Calculated properties

As1 In2 P1 (R3m, rhombohedral) by PET-OMat-S (machine-learned potential) → wavenumber of the lowest-lying optical phonon at the Brillouin zone centre (negative if imaginary) 47.54 cm-1
Cd1 S2 Zn1 (R3m, rhombohedral) by MACE-MPA-0 (machine-learned potential) → wavenumber of the lowest-lying optical phonon at the Brillouin zone centre (negative if imaginary) 55.53 cm-1
Cd1 S1 Se1 Zn1 (P3m1, trigonal), uniaxial [0001] strain of -2.4% by Stillinger-Weber (force field) → wavenumber of the lowest-lying optical phonon at the Brillouin zone centre (negative if imaginary) 93.96 cm-1
Hg5S3Te2 (R3m) by Stillinger-Weber (force field) → wavenumber of the lowest-lying optical phonon at the Brillouin zone centre (negative if imaginary) 24.53 cm-1
LaPdAl3 (I4mm) by DFT-PBE → wavenumber of the lowest-lying optical phonon at the Brillouin zone centre (negative if imaginary) 87.34 cm-1
As1 Ga1, uniaxial [110] strain of +2% by GFN1-xTB (tight binding) → wavenumber of the lowest-lying optical phonon at the Brillouin zone centre (negative if imaginary) 204.4 cm-1
Ge1 S1 Sn1 Te1 (P4/mmm, tetragonal) by DFT-PBE → wavenumber of the lowest-lying optical phonon at the Brillouin zone centre (negative if imaginary) -159.6 cm-1
Ga1 In1 N2 (R-3m, rhombohedral), using the InAlN2 cell parameters by DFT-PBE → wavenumber of the lowest-lying optical phonon at the Brillouin zone centre (negative if imaginary) 140.5 cm-1